DFT results

[DFT (r2SCAN)] Zr4PtGa [No. 124]: E_f = -0.7 eV per atom
[r2SCAN+rVV10 shifted to the HSE06 gap] MoSeS [No. 164]: α at 589 nm (direct transitions only) = 9.9 per μm
[r2SCAN+rVV10] Rb3Au3Bi2 [No. 166], 197Au Mössbauer spectroscopy: Mössbauer quadrupole splitting of gold = -4.00 mm/s, gold electric field gradient (Vzz) = -37.2 ×10²¹ V/m², EFG asymmetry parameter η at the Au site = 0.26
[HSE06 + SOC] half-Heusler TiPtGe [No. 216], positive charge carriers (holes): S at carrier concentration 1e+18 cm⁻³ and T = 900 K = 747 μV/K, S at carrier concentration 1e+19 cm⁻³ and T = 900 K = 552 μV/K, S at carrier concentration 1e+20 cm⁻³ and T = 900 K = 356 μV/K, S at carrier concentration 1e+21 cm⁻³ and T = 900 K = 176 μV/K
[r2SCAN with HSE06 band edges] Ba2LaTaO6 [No. 12], barium-on-lanthanum antisite: charge-state transition level (0/-) referenced to the VBM = 0.97 eV, charge-state transition level (0/-) under the CBM = 4.12 eV
[hybrid DFT (HSE06)] Li4AgPu3S8 [R-3m]: calculated energy gap = 0.4 eV
[r2SCAN + SOC] MnFeRuAs [F-43m]: Mn orbital magnetic moment (spin quantization axis along [1 −1 1]) = 0.023 μB, Fe orbital magnetic moment (spin quantization axis along [1 −1 1]) = 0.022 μB, As orbital magnetic moment (spin quantization axis along [1 −1 1]) = -0.002 μB, Mn orbital magnetic moment (spin quantization axis along [110]) = 0.023 μB, Fe orbital magnetic moment (spin quantization axis along [110]) = 0.029 μB, As orbital magnetic moment (spin quantization axis along [110]) = 0.001 μB
[r2SCAN+rVV10] CuZn(110) on KBr(001) (rock salt structure): equilibrium interfacial distance d0 = 3.22 Å